DFT results

At the RPBE on rescaled r²SCAN geometries level, the Si_Cu-C_i pair in copper dialuminide in No. 140 (θ-phase, 96 lattice sites per supercell, pair distance 3.83 Å, sharing 1 host neighbour, C sitting next to 4 Al atoms) (remark: not checked against measurements; the lone Si has another site of nearly the same energy; may not be converged with the k-mesh) shows an E$_{bind}$ (> 0 attractive, < 0 repulsive) of -0.036 eV.